{"compound": "La5Y3Sb8", "space_group": "R-3m", "system": "+1.5% biaxial strain in the (0001) plane", "method": "PBEsol", "calculated band gap [eV]": 0.00}
{"compound": "Ag-Cu compound Ag7Cu", "space_group": "P4/mmm", "system": "(110) in-plane biaxial strain of -2%", "method": "vdW-DF-cx", "density of states within about 0.2 eV of the Fermi level [states/eV per atom]": 0.275}
{"compound": "ordered Ti1.5Hf1.5C2", "space_group": "P3m1", "method": "HSE03", "volume [Å³ per atom]": 13.9}
{"compound": "MgLi2SiS4", "space_group": "Aem2", "method": "r2SCAN", "volume [Å³ per atom]": 20.4}
{"compound": "ordered Al0.75Ga0.25O", "space_group": "C2", "system": "(001) in-plane biaxial strain of -1%", "method": "vdW-DF3-opt2", "remark": "doubtful", "mean electron mass [electron masses]": 0.92}
{"compound": "BaSrZrTiO6", "space_group": "F-43m", "system": "+1.5% uniaxial strain along [001]", "method": "PBEsol", "remark": "doubtful", "hole mass (harmonic mean over directions) [m_e]": 1.218}
{"compound": "V-Ru-Co compound V6RuCo", "space_group": "Pm-3", "system": "uniaxial strain ∥ [001]: -0.5%", "method": "r2SCAN", "density [g/cm³]": 7.512, "mean distance to the nearest neighbour [Å]": 2.390, "shortest distance from Co to its first shell of neighbours [Å]": 2.606, "longest distance from Co to its first shell of neighbours [Å]": 2.619, "mean transverse strain [%]": 0.122}
{"compound": "Au-Ga-Sn compound Au2GaSn2", "space_group": "Cmc2_1", "method": "LDA", "calculated band gap [eV]": 0.00}
{"compound": "Ag-Sn compound Ag2Sn3", "space_group": "P6_3/mmc", "method": "PBEsol", "lowest optical phonon at the zone centre (negative if imaginary) [cm⁻¹]": 32.29}
{"compound": "iridium gold sulfide IrAuS4", "space_group": "P2/m", "method": "MACE-MPA-0 (machine-learned potential)", "lowest optical phonon at the zone centre (negative if imaginary) [cm⁻¹]": 64.13}
{"compound": "Cd5MgS2Te4", "space_group": "P3m1", "method": "r2SCAN", "mean electron mass [electron masses]": 0.13}
{"compound": "thallium gold cadmium sulfide TlAuCdS2", "space_group": "P2/c", "method": "LDA", "hole mass (harmonic mean over directions) [m_e]": 0.867, "shear modulus (Hill average) [GPa]": 9.27, "Young's modulus (Hill average) [GPa]": 25.70, "Poisson's ratio (Hill average)": 0.387, "longitudinal speed of sound in a polycrystal [km/s]": 2.479}